GST124 (I-4m2) by WC (remark: doubtful: it includes the strain energy of another functional's geometry) => enthalpy of formation 0.0 eV/atom; vs experiment: GeSb2Te4 (layered tetradymite-like, R-3m): formation enthalpy = -79.14 kJ/mol (298 K, silver-saturated, extrapolated from 455-505 K, EMF of galvanic cells)
ordered MoS1.5Se0.5 (P3m1), (0001) plane strained biaxially by -3% by PBE0@PBE => calculated min. direct gap 2.918 eV
NbWS4 (P-6m2), [1-100]–[11-20] shear strain: +3.38% by GFN1-xTB (tight binding) => calculated band-gap energy 0.0 eV
tantalum (Im-3m), 3 GPa by GGA-PBEsol => a 3.267 Å, ρ 17.23 g/cm3, mean nearest-neighbor separation 2.830 Å, minimum first-shell distance around Ta 2.830 Å, longest Ta bond length in the first coordination shell 2.830 Å, relative volume change -1.368 %; vs experiment: Ta (Im-3m) at ambient pressure: density = 16600 kg/m³ (at STP); Ta (bcc, Im-3m) at ambient pressure: a = 3.3 Å (bulk)